DFT results

When CaPt4Si2 (P42/mnm) is calculated with DFT (r2SCAN), the average QTAIM atomic volume of Ca is 12.3 Å3, the average QTAIM atomic volume of Pt is 20.2 Å3 and the average QTAIM atomic volume of Si is 10.8 Å3.
When Mn2Br3F (C2/m, No. 12) is calculated with r2SCAN+U+rVV10, the effective hole mass parallel to b is 0.48 m_0.
When Al9NiLa (P63/mmc, No. 194) is calculated with DFT (r2SCAN), the nearest-neighbour Ni–Al distance is 2.47 angstrom and the nearest-neighbour La–Al distance is 3.29 angstrom.
When CrAl6Ca4O16 (I-4, No. 82) is calculated with DFT (r2SCAN), the energy offset between the first and second valence bands is 0.00 eV.
We ran r2SCAN+U+rVV10 on MgNiCo5O12 (P1) and found that its C44 is 20.4 GPa, its C55 is 20.9 GPa, its C66 is 128 GPa, its C14 is 0.0 GPa, its C15 is -4.6 GPa and its C16 is 2.2 GPa.
We ran DFT (r2SCAN) on Sn2Ru2La2N (C2/m, No. 12) and found that its imaginary dielectric function ε2 (interband only) at 0.5 eV is 47, its imaginary dielectric function ε2 (interband only) at 0.75 eV is 33, its imaginary dielectric function ε2 (interband only) at 1 eV is 27, its imaginary dielectric function ε2 (interband only) at 1.25 eV is 22, its imaginary dielectric function ε2 (interband only) at 1.5 eV is 16 and its imaginary dielectric function ε2 (interband only) at 2 eV is 16.
When Tm9Fe10Ge10 (Immm) is calculated with DFT (r2SCAN), the electronic density of states at the Fermi level N(EF) is 0.48 per eV per atom.
When La4As3F (Cmmm, No. 65) is calculated with r2SCAN+rVV10, the electronic density of states at the Fermi level N(EF) is 0.41 per eV per atom.